First-principles data

SrPt (Pnma, no. 62) | r2SCAN | ρ: 8.89 g/cm3 | formation energy ΔEcp relative to the most competing phases: 41 meV per atom | atomisation energy per atom: 4.60 eV per atom | DOS(EF): 0.08 per eV per atom
calcite calcium carbonate (R-3c, no. 167) | r2SCAN | ρ: 2.72 g/cm3 | formation energy ΔEcp relative to the most competing phases: -221 meV per atom; vs measured: density = 2.71 g/cm³ (calcite, 298 K)
Tb2MgS4 (Cmc2_1, no. 36) | r2SCAN | ρ: 5.13 g/cm3 | formation energy ΔEcp relative to the most competing phases: 16 meV per atom; vs measured: Tb2MgS4 (MnY2S4 type): density = 5.15 g/cm³ (X-ray)
RbCON4H (P-1) | r2SCAN | ρ: 2.53 g/cm3 | atomisation energy per atom: 4.49 eV per atom
Li2PtH4 (I4/mmm, no. 139) | r2SCAN | ρ: 5.27 g/cm3 | atomisation energy per atom: 3.07 eV per atom
Pa3NbS4 (R-3m) | r2SCAN | ρ: 9.63 g/cm3 | formation energy ΔEcp relative to the most competing phases: 122 meV per atom | atomisation energy per atom: 6.16 eV per atom | DOS(EF): 1.31 per eV per atom
LaNiSn3 (Pm-3m, no. 221) | r2SCAN | ρ: 7.30 g/cm3 | formation energy ΔEcp relative to the most competing phases: 357 meV per atom | atomisation energy per atom: 3.90 eV per atom | DOS(EF): 0.74 per eV per atom
CoNbO4 (I4_1md, no. 109) | r2SCAN+U | ρ: 5.82 g/cm3
C15 NpFe2 (Fd-3m) | r2SCAN | ρ: 12.27 g/cm3 | formation energy ΔEcp relative to the most competing phases: 16 meV per atom | atomisation energy per atom: 4.55 eV per atom | DOS(EF): 1.40 per eV per atom
Ta2NiP (Pnma) | r2SCAN | ρ: 13.17 g/cm3 | formation energy ΔEcp relative to the most competing phases: -5 meV per atom | atomisation energy per atom: 6.75 eV per atom | DOS(EF): 0.45 per eV per atom
YbSnO3 (R-3, no. 148) | r2SCAN | ρ: 8.25 g/cm3 | atomisation energy per atom: 5.21 eV per atom | DOS(EF): 0.77 per eV per atom
HoCuSb2 (P4/nmm, no. 129) | r2SCAN | ρ: 8.71 g/cm3 | formation energy ΔEcp relative to the most competing phases: 6 meV per atom | DOS(EF): 0.30 per eV per atom
SrLu2O2F4 (P-3m1, no. 164) | r2SCAN+rVV10 | ρ: 7.57 g/cm3 | formation energy ΔEcp relative to the most competing phases: 45 meV per atom | atomisation energy per atom: 6.45 eV per atom
Li2TcCl6 (P-31c) | r2SCAN | ρ: 2.82 g/cm3 | atomisation energy per atom: 3.39 eV per atom
HfGeTe (P4/nmm) | r2SCAN | ρ: 8.83 g/cm3 | formation energy ΔEcp relative to the most competing phases: -23 meV per atom | atomisation energy per atom: 4.93 eV per atom | DOS(EF): 0.20 per eV per atom; vs measured: density = 9.88 g/cm³ (tetragonal, X-ray density)
Rb2CuTaSe4 (C2) | r2SCAN+rVV10 | ρ: 5.03 g/cm3 | formation energy ΔEcp relative to the most competing phases: -7 meV per atom | atomisation energy per atom: 4.23 eV per atom
Sc4Hf6Ni9 (P4/m), no spin | r2SCAN | ρ: 9.45 g/cm3 | atomisation energy per atom: 5.42 eV per atom | DOS(EF): 0.743 per eV per atom
KNaSn4As4 (P-6m2, no. 187) | r2SCAN | ρ: 5.07 g/cm3 | formation energy ΔEcp relative to the most competing phases: 21 meV per atom | atomisation energy per atom: 2.97 eV per atom | DOS(EF): 0.32 per eV per atom
CaCl2 (calcium dichloride) (P-3m1, no. 164) | r2SCAN+rVV10 | ρ: 2.23 g/cm3 | atomisation energy per atom: 4.39 eV per atom; vs measured: CaCl2 (Pnnm): density = 2.15 g/cm³ (given as specific gravity), cohesive energy = 1217.4 kJ/mol (298 K, enthalpy of atomisation at 298.15 K)
SrFe2O3Cl2 (Immm, no. 71) | r2SCAN+U | ρ: 3.88 g/cm3 | formation energy ΔEcp relative to the most competing phases: 423 meV per atom
Ir10Pd4P5 (P4/mmm, no. 123), no spin | r2SCAN | ρ: 15.11 g/cm3 | atomisation energy per atom: 5.82 eV per atom | DOS(EF): 0.70 per eV per atom
Li2Ba (P6/mmm, no. 191) | r2SCAN | ρ: 2.14 g/cm3 | atomisation energy per atom: 1.69 eV per atom | DOS(EF): 0.68 per eV per atom
RaBaFeTeO6 (C2/m, no. 12) | r2SCAN+U | ρ: 7.28 g/cm3
BaSi2B2O8 (Pnma) | r2SCAN | ρ: 3.75 g/cm3 | formation energy ΔEcp relative to the most competing phases: -14 meV per atom | atomisation energy per atom: 6.57 eV per atom
RbMo3S3 (P6_3/m, no. 176) | r2SCAN | ρ: 4.91 g/cm3 | atomisation energy per atom: 4.73 eV per atom
Ca2Be3O5 (P-421m) | r2SCAN | ρ: 2.79 g/cm3 | atomisation energy per atom: 5.87 eV per atom; vs measured: Ca2Be3O5 (Fm-3m): density = 2.71 g/cm³ (single crystal, X-ray diffraction)
CaSbO2Cl (P2_1/m, no. 11) | r2SCAN | ρ: 3.99 g/cm3 | formation energy ΔEcp relative to the most competing phases: -48 meV per atom | atomisation energy per atom: 4.61 eV per atom
ThCl2F2 (Pnma, no. 62) | r2SCAN+rVV10 | ρ: 5.57 g/cm3 | formation energy ΔEcp relative to the most competing phases: -5 meV per atom | atomisation energy per atom: 5.67 eV per atom
AgHgPd2Te2 (P4mm, no. 99) | r2SCAN+rVV10 | ρ: 10.12 g/cm3 | formation energy ΔEcp relative to the most competing phases: 113 meV per atom | atomisation energy per atom: 3.13 eV per atom | DOS(EF): 0.38 per eV per atom
Sr2ReO5 (C2/m, no. 12) | r2SCAN | ρ: 6.85 g/cm3 | formation energy ΔEcp relative to the most competing phases: 11 meV per atom | atomisation energy per atom: 5.77 eV per atom | DOS(EF): 0.19 per eV per atom
Ba3TiTc2O9 (Amm2) | r2SCAN | ρ: 6.78 g/cm3 | formation energy ΔEcp relative to the most competing phases: 0 meV per atom | atomisation energy per atom: 6.01 eV per atom
LiBi3O6 (R-3) | r2SCAN+D4 | ρ: 8.75 g/cm3 | formation energy ΔEcp relative to the most competing phases: 80 meV per atom